DFT-PBEsol gives ZnMoN2 (space group P63/mmc, No. 194) an enthalpy of formation of -0.44 eV/atom.
DFT-PBEsol predicts that Ba2Li3Ge (space group R-3m, No. 166) (same cell size and shape as Ba2Mg3Ge) has an average DOS within approximately ±0.2 eV of the Fermi level of 1.095 states/eV per atom.
evGW0@r2SCAN predicts that potassium bisulfide (KHS) (space group P21/m, No. 11) has a calculated min. direct gap of 6.234 eV.
DFT-r2SCAN predicts that In5P2Sb3 (space group I-4m2) has an enthalpy of formation of -0.25 eV/atom.
DFT (LDA) predicts that RbIrSe2 (space group P-3m1, No. 164) has a calculated min. direct gap of 1.108 eV.
DFT-r2SCAN predicts that AgCNS (space group R3m, No. 160) (+1% [1-100] uniaxial strain) has a lowest q = 0 optical phonon frequency ν_opt (minus sign if imaginary) of 50.85 cm^-1, a relative permittivity ε_r (electronic contribution, averaged over directions) of 3.355 and a n_∞ (orientational average) of 1.832.
DFT-PBEsol predicts that HfTaNbC2 (space group Imm2, No. 44) (biaxial ε_∥ = +1%, (001) plane) has an atomic volume of 13.7 Å^3/atom.
DFT-PBEsol predicts that B2Al4AsSb5 (space group P3m1, No. 156) ([0001]–[1-100] shear strain: +6.75%) has a lowest q = 0 optical phonon frequency ν_opt (minus sign if imaginary) of 28.53 cm^-1.
DFT-HSE06 predicts that L10 TaIr (+1.5% [100] uniaxial strain) has an average DOS within approximately ±0.2 eV of the Fermi level of 0.613 states/eV per atom, an average Fermi velocity of 7.334 10⁵ m/s, an energy difference ΔE with respect to the unstrained lattice of 3.031 meV/atom and a uniaxial stress (+ tensile, − compressive) of 5.058 GPa.
WC gives Ca2Ge (space group Fm-3m) (+1.5% biaxial strain in the (001) plane, other dimensions held) a calculated min. direct gap of 0.540 eV.
DFT-HSE06 gives Ba2TiOS3 (space group Immm, No. 71) a bulk modulus B_0 of 72 GPa.
DFT-r2SCAN predicts that MnPtCu2 (space group I4/mmm, No. 139) (+4.5% [110] uniaxial strain) has an atomic volume of 13.4 Å^3/atom.
DFT-HSE06 gives Ba3SrSi2S8 (space group C2, No. 5) a CBM effective mass of 0.92 m_e.
TASK gives In5P2As2Sb (space group I-4m2, No. 119) a hole effective mass (harmonic mean over directions) of 0.125 m_e.
SevenNet-l3i5 (machine-learned potential) predicts that RuCu (space group Pmma, No. 51) has a lowest q = 0 optical phonon frequency ν_opt (minus sign if imaginary) of 48.09 cm^-1.
DFT-r2SCAN predicts that In2Ga3As4P (space group I-4m2, No. 119) has an atomic volume of 24.4 Å^3/atom.